First-principles data

r2SCAN meta-GGA run on KYbW2O8 in C2/c finished: 5d-projected electron count per W site in the occupied bands = 3.1, centre of gravity of the occupied W 5d states with respect to the top of the valence band = -4.08 eV, 2p-projected electron count per O site in the occupied bands = 4.8, centre of gravity of the occupied O 2p states with respect to the top of the valence band = -2.34 eV
r2SCAN meta-GGA run on As₂BaO₈Sc in No. 12 finished: 5p-projected electron count per Ba site in the occupied bands = 5.9, centre of gravity of the occupied Ba 5p states with respect to the top of the valence band = -10.19 eV, 3d-projected electron count per Sc site in the occupied bands = 1.1, centre of gravity of the occupied Sc 3d states with respect to the top of the valence band = -3.00 eV, 4s-projected electron count per As site in the occupied bands = 0.5, centre of gravity of the occupied As 4s states with respect to the top of the valence band = -7.99 eV
r2SCAN meta-GGA run on Ag₂Ga₃Al₄ intermetallic in No. 12 finished: 3p-projected electron count per Al site in the occupied bands = 2.1, DOS-weighted average of E − EF over occupied Al 3p states = -4.62 eV
r2SCAN+rVV10 run on Sr₆Cu₃P₅ (strontium copper phosphide) in No. 105 finished: 3d-projected electron count per Cu site in the occupied bands = 9.8, centre of gravity of the occupied Cu 3d states with respect to the top of the valence band = -2.21 eV, 3p-projected electron count per P site in the occupied bands = 4.8, centre of gravity of the occupied P 3p states with respect to the top of the valence band = -1.55 eV
r2SCAN meta-GGA run on La₆Mg₂₃Se (lanthanum magnesium selenide) in No. 225 finished: 5d-projected electron count per La site in the occupied bands = 2.8, DOS-weighted average of E − EF over occupied La 5d states = -1.35 eV, 4f-projected electron count per La site in the occupied bands = 0.1, DOS-weighted average of E − EF over occupied La 4f states = -1.05 eV, 4p-projected electron count per Se site in the occupied bands = 4.4, DOS-weighted average of E − EF over occupied Se 4p states = -4.10 eV
r2SCAN meta-GGA run on Pt₃CuAl intermetallic in No. 63 finished: 5d-projected electron count per Pt site in the occupied bands = 9.1, DOS-weighted average of E − EF over occupied Pt 5d states = -3.48 eV, 3d-projected electron count per Cu site in the occupied bands = 9.7, DOS-weighted average of E − EF over occupied Cu 3d states = -2.66 eV, 3p-projected electron count per Al site in the occupied bands = 2.2, DOS-weighted average of E − EF over occupied Al 3p states = -4.83 eV
r2SCAN meta-GGA run on Ba₂GdPaO₆ (barium gadolinium protactinium oxide) in No. 12 finished: 6d-projected electron count per Pa site in the occupied bands = 1.8, centre of gravity of the occupied Pa 6d states with respect to the top of the valence band = -2.79 eV, 5f-projected electron count per Pa site in the occupied bands = 1.5, centre of gravity of the occupied Pa 5f states with respect to the top of the valence band = -1.61 eV, 2p-projected electron count per O site in the occupied bands = 4.9, centre of gravity of the occupied O 2p states with respect to the top of the valence band = -1.76 eV
r2SCAN meta-GGA run on BiO₈S₂Tl in No. 148 finished: 6p-projected electron count per Bi site in the occupied bands = 1.1, centre of gravity of the occupied Bi 6p states with respect to the top of the valence band = -5.46 eV, 3p-projected electron count per S site in the occupied bands = 1.2, centre of gravity of the occupied S 3p states with respect to the top of the valence band = -6.27 eV, 2p-projected electron count per O site in the occupied bands = 4.9, centre of gravity of the occupied O 2p states with respect to the top of the valence band = -3.09 eV
r2SCAN+rVV10 run on HgAuI₃ (mercury gold iodide) in No. 2 finished: 5d-projected electron count per Hg site in the occupied bands = 10, centre of gravity of the occupied Hg 5d states with respect to the top of the valence band = -6.48 eV, 5d-projected electron count per Au site in the occupied bands = 9.7, centre of gravity of the occupied Au 5d states with respect to the top of the valence band = -2.38 eV, 5p-projected electron count per I site in the occupied bands = 5.3, centre of gravity of the occupied I 5p states with respect to the top of the valence band = -2.05 eV
r2SCAN meta-GGA run on Cs3ZrOF5 in I4mm finished: 5p-projected electron count per Cs site in the occupied bands = 5.9, centre of gravity of the occupied Cs 5p states with respect to the top of the valence band = -6.77 eV, 4d-projected electron count per Zr site in the occupied bands = 1.7, centre of gravity of the occupied Zr 4d states with respect to the top of the valence band = -2.87 eV, 2p-projected electron count per O site in the occupied bands = 5.0, centre of gravity of the occupied O 2p states with respect to the top of the valence band = -0.27 eV
r2SCAN+U run on FeMnO₈P₂ in No. 31 finished: 2p-projected electron count per O site in the occupied bands = 5.0, centre of gravity of the occupied O 2p states with respect to the top of the valence band = -3.45 eV
r2SCAN meta-GGA run on MgPd9In2 in P4/mmm finished: 4d-projected electron count per Pd site in the occupied bands = 9.4, DOS-weighted average of E − EF over occupied Pd 4d states = -2.50 eV, 5s-projected electron count per In site in the occupied bands = 1.1, DOS-weighted average of E − EF over occupied In 5s states = -5.96 eV, 5p-projected electron count per In site in the occupied bands = 1.9, DOS-weighted average of E − EF over occupied In 5p states = -3.63 eV
r2SCAN meta-GGA run on LaAuGa₂ intermetallic in No. 63 finished: 5d-projected electron count per La site in the occupied bands = 2.0, DOS-weighted average of E − EF over occupied La 5d states = -2.22 eV, 4f-projected electron count per La site in the occupied bands = 0.1, DOS-weighted average of E − EF over occupied La 4f states = -1.71 eV, 5d-projected electron count per Au site in the occupied bands = 9.4, DOS-weighted average of E − EF over occupied Au 5d states = -5.31 eV
r2SCAN+rVV10 run on Sr₂NiGe (strontium nickel germanide) in No. 160 finished: 3d-projected electron count per Ni site in the occupied bands = 9.0, DOS-weighted average of E − EF over occupied Ni 3d states = -1.61 eV, 4s-projected electron count per Ge site in the occupied bands = 1.7, DOS-weighted average of E − EF over occupied Ge 4s states = -8.50 eV, 4p-projected electron count per Ge site in the occupied bands = 3.8, DOS-weighted average of E − EF over occupied Ge 4p states = -2.32 eV
r2SCAN meta-GGA run on MnCo3 in I4/mmm finished: 3d-projected electron count per Mn site in the occupied bands = 5.8, DOS-weighted average of E − EF over occupied Mn 3d states = -2.41 eV, 3d-projected electron count per Co site in the occupied bands = 7.7, DOS-weighted average of E − EF over occupied Co 3d states = -2.98 eV
r2SCAN+rVV10 run on Cl₅K₂OTc in No. 62 finished: 3p-projected electron count per K site in the occupied bands = 6.0, centre of gravity of the occupied K 3p states with respect to the top of the valence band = -12.52 eV, 4d-projected electron count per Tc site in the occupied bands = 5.0, centre of gravity of the occupied Tc 4d states with respect to the top of the valence band = -3.95 eV, 2p-projected electron count per O site in the occupied bands = 4.3, centre of gravity of the occupied O 2p states with respect to the top of the valence band = -5.49 eV
r2SCAN meta-GGA run on KH2PO4 in Fdd2 finished: 3p-projected electron count per K site in the occupied bands = 6.0, centre of gravity of the occupied K 3p states with respect to the top of the valence band = -10.59 eV, 1s-projected electron count per H site in the occupied bands = 0.4, centre of gravity of the occupied H 1s states with respect to the top of the valence band = -7.05 eV, 3p-projected electron count per P site in the occupied bands = 1.1, centre of gravity of the occupied P 3p states with respect to the top of the valence band = -4.76 eV
r2SCAN+rVV10 run on TlAuUS₃ (thallium gold uranium sulfide) in No. 63 finished: 6s-projected electron count per Tl site in the occupied bands = 1.9, centre of gravity of the occupied Tl 6s states with respect to the top of the valence band = -4.79 eV, 6p-projected electron count per Tl site in the occupied bands = 1.0, 5d-projected electron count per Au site in the occupied bands = 9.5, centre of gravity of the occupied Au 5d states with respect to the top of the valence band = -4.24 eV, 6d-projected electron count per U site in the occupied bands = 2.3
r2SCAN meta-GGA run on La2CuGe3 in P-6m2 finished: 5d-projected electron count per La site in the occupied bands = 2.1, DOS-weighted average of E − EF over occupied La 5d states = -2.15 eV, 4f-projected electron count per La site in the occupied bands = 0.2, DOS-weighted average of E − EF over occupied La 4f states = -1.43 eV, 3d-projected electron count per Cu site in the occupied bands = 9.7, DOS-weighted average of E − EF over occupied Cu 3d states = -3.01 eV
r2SCAN meta-GGA run on Zr5Pb3S in P63/mcm finished: 3p-projected electron count per S site in the occupied bands = 4.5, DOS-weighted average of E − EF over occupied S 3p states = -5.76 eV
r2SCAN+rVV10 run on Ag6TeS2 in C2/m finished: 4d-projected electron count per Ag site in the occupied bands = 9.8, DOS-weighted average of E − EF over occupied Ag 4d states = -4.64 eV, 5s-projected electron count per Te site in the occupied bands = 1.8, DOS-weighted average of E − EF over occupied Te 5s states = -11.87 eV, 5p-projected electron count per Te site in the occupied bands = 4.8, DOS-weighted average of E − EF over occupied Te 5p states = -3.05 eV
r2SCAN meta-GGA run on Sc₃ZrTi₂N₆ (scandium zirconium titanium nitride) in No. 12 finished: 3d-projected electron count per Sc site in the occupied bands = 1.5, DOS-weighted average of E − EF over occupied Sc 3d states = -4.12 eV, 4d-projected electron count per Zr site in the occupied bands = 2.3, DOS-weighted average of E − EF over occupied Zr 4d states = -4.65 eV, 3d-projected electron count per Ti site in the occupied bands = 2.4, DOS-weighted average of E − EF over occupied Ti 3d states = -3.82 eV
r2SCAN meta-GGA run on Cu2PS3 in Imm2 finished: 3d-projected electron count per Cu site in the occupied bands = 9.8, DOS-weighted average of E − EF over occupied Cu 3d states = -1.94 eV, 3p-projected electron count per P site in the occupied bands = 2.9, 3p-projected electron count per S site in the occupied bands = 4.6, DOS-weighted average of E − EF over occupied S 3p states = -4.54 eV
r2SCAN+rVV10 run on C₁₁H₁₇N₃O₄S in No. 2 finished: 2p-projected electron count per C site in the occupied bands = 2.6, centre of gravity of the occupied C 2p states with respect to the top of the valence band = -5.57 eV, 1s-projected electron count per H site in the occupied bands = 0.6, centre of gravity of the occupied H 1s states with respect to the top of the valence band = -6.17 eV, 2p-projected electron count per O site in the occupied bands = 4.4, centre of gravity of the occupied O 2p states with respect to the top of the valence band = -4.72 eV
r2SCAN+rVV10 run on SbSn₂Te₄ in No. 65 finished: 5s-projected electron count per Sn site in the occupied bands = 1.7, DOS-weighted average of E − EF over occupied Sn 5s states = -6.46 eV, 5p-projected electron count per Sn site in the occupied bands = 2.1, 5s-projected electron count per Sb site in the occupied bands = 1.9, DOS-weighted average of E − EF over occupied Sb 5s states = -8.71 eV, 5p-projected electron count per Sb site in the occupied bands = 2.7
r2SCAN meta-GGA run on Ce₂PaO₆ (cerium protactinium oxide) in No. 164 finished: 5f-projected electron count per Pa site in the occupied bands = 1.5, DOS-weighted average of E − EF over occupied Pa 5f states = -4.16 eV, 2p-projected electron count per O site in the occupied bands = 4.6, DOS-weighted average of E − EF over occupied O 2p states = -4.29 eV
r2SCAN meta-GGA run on YNi4Sb2 in P42/mnm finished: 5p-projected electron count per Sb site in the occupied bands = 3.7, DOS-weighted average of E − EF over occupied Sb 5p states = -4.20 eV
r2SCAN meta-GGA run on NiZn₂Al intermetallic in No. 194 finished: 3d-projected electron count per Ni site in the occupied bands = 9.0, DOS-weighted average of E − EF over occupied Ni 3d states = -2.20 eV, 3d-projected electron count per Zn site in the occupied bands = 10, DOS-weighted average of E − EF over occupied Zn 3d states = -7.58 eV, 3p-projected electron count per Al site in the occupied bands = 2.9, DOS-weighted average of E − EF over occupied Al 3p states = -3.91 eV
r2SCAN meta-GGA run on Ca₃Ga₂Sn₂ intermetallic in No. 71 finished: 4s-projected electron count per Ga site in the occupied bands = 1.2, DOS-weighted average of E − EF over occupied Ga 4s states = -7.04 eV, 4p-projected electron count per Ga site in the occupied bands = 2.7, DOS-weighted average of E − EF over occupied Ga 4p states = -2.89 eV, 5s-projected electron count per Sn site in the occupied bands = 1.5, DOS-weighted average of E − EF over occupied Sn 5s states = -7.50 eV
r2SCAN meta-GGA run on Y₂HfAu₆ intermetallic in No. 12 finished: 4d-projected electron count per Y site in the occupied bands = 2.3, DOS-weighted average of E − EF over occupied Y 4d states = -2.98 eV, 5d-projected electron count per Hf site in the occupied bands = 3.0, DOS-weighted average of E − EF over occupied Hf 5d states = -3.11 eV, 5d-projected electron count per Au site in the occupied bands = 9.6, DOS-weighted average of E − EF over occupied Au 5d states = -4.97 eV
r2SCAN+U run on Sr₂PuCl₈ (strontium plutonium chloride) in No. 12 finished: 6d-projected electron count per Pu site in the occupied bands = 2.2, 5f-projected electron count per Pu site in the occupied bands = 4.8, centre of gravity of the occupied Pu 5f states with respect to the top of the valence band = -1.80 eV, 3p-projected electron count per Cl site in the occupied bands = 5.5, centre of gravity of the occupied Cl 3p states with respect to the top of the valence band = -1.37 eV
r2SCAN meta-GGA run on Pu2C3-type C₃La₂ finished: 5d-projected electron count per La site in the occupied bands = 1.9, DOS-weighted average of E − EF over occupied La 5d states = -2.85 eV, 4f-projected electron count per La site in the occupied bands = 0.2, DOS-weighted average of E − EF over occupied La 4f states = -2.40 eV, 2p-projected electron count per C site in the occupied bands = 3.0, DOS-weighted average of E − EF over occupied C 2p states = -4.55 eV